Calculated properties

Ca3MgPNI2 (space group Pm) by r2SCAN meta-GGA (remark: doubtful) => hole mass (harmonic mean over directions) 0.740 m_e
ScSb3Se2Te4 (space group R3m) by vdW-DF-cx => hole mass (harmonic mean over directions) 0.198 m_e
Ti3TeO5 (space group P31m) by GFN1-xTB (tight binding) (remark: doubtful: it relaxed to a cell whose proportions differ from the given one's by over 8%) => hole mass (harmonic mean over directions) 0.864 m_e
intermetallic KSrHgBi (space group F-43m) by DFT (PBEsol) => hole mass (harmonic mean over directions) 0.419 m_e, shear modulus (Hill average) 18.12 GPa, Young's modulus (Hill average) 44.15 GPa, elastic constant C11 47.56 GPa, elastic constant C12 15.41 GPa
Cu3NbS3Se (space group R3m) by r2SCAN meta-GGA => hole mass (harmonic mean over directions) 0.741 m_e
YSc2InN4 (yttrium scandium indium nitride) (space group R3m) by TM => hole mass (harmonic mean over directions) 0.420 m_e
ordered ZnSe0.8Te0.2 (space group Imm2) by TASK => hole mass (harmonic mean over directions) 0.436 m_e
YSbO2S (space group P3m1) by DFT (PBEsol) => hole mass (harmonic mean over directions) 0.549 m_e, shear modulus (Hill average) 53.67 GPa, Young's modulus (Hill average) 139.0 GPa, elastic constant C11 169.3 GPa, elastic constant C12 83.40 GPa
MgAs2 (space group I4122) by HSE12s => hole mass (harmonic mean over directions) 0.331 m_e, shear modulus (Hill average) 20.99 GPa, Young's modulus (Hill average) 54.02 GPa, elastic constant C11 51.83 GPa, elastic constant C12 37.19 GPa, elastic constant C13 29.38 GPa
YAlO3 (yttrium aluminum oxide) (space group R-3) by TM => hole mass (harmonic mean over directions) 1.738 m_e
MgBe3Se4 (magnesium beryllium selenide) (space group P-43m) by HSE06 hybrid DFT => hole mass (harmonic mean over directions) 0.433 m_e
Cu4TiTe4 (copper titanium telluride) (space group I-42m) by r2SCAN meta-GGA (remark: doubtful) => hole mass (harmonic mean over directions) 0.851 m_e
K2Na2HgAs2 (potassium sodium mercury arsenide) (space group R-3m) by r2SCAN meta-GGA => hole mass (harmonic mean over directions) 1.167 m_e
NaPbIrH6 (sodium lead iridium hydride) (space group P3m1) by DFT (PBEsol) => hole mass (harmonic mean over directions) 0.953 m_e, elastic constant C11 64.47 GPa, elastic constant C12 20.50 GPa, elastic constant C13 7.98 GPa, elastic constant C33 20.85 GPa
Ga2Al4P3As3 (space group Pmm2) by DFT-LDA => hole mass (harmonic mean over directions) 0.254 m_e
KAuCl2 (potassium gold chloride) (space group P63/mmc) by DFT (PBEsol) (remark: doubtful) => hole mass (harmonic mean over directions) 2.053 m_e